Compound; Symmetry; System; Method; Result
trigonal PtSnZr2S8; P-3m1; substitutional vanadium impurity at the Pt site, 1 in 4; DD-RSH-CAM; "net spin magnetization integrated over the cell 1 μB; maximum local spin moment 1.983 μB"
trigonal La2GdO3; P-3m1; (10-10) surface, 12.2 Å film; HSEsol; calculated bandgap 0.00 eV
Ga3NAsSb; Imm2; -; r2SCAN+SOC; calculated bandgap 0.00 eV
monoclinic Mo3Ta; C2/m; (100) surface, 6.3 Å film; HSE06; electron work function 3.84 eV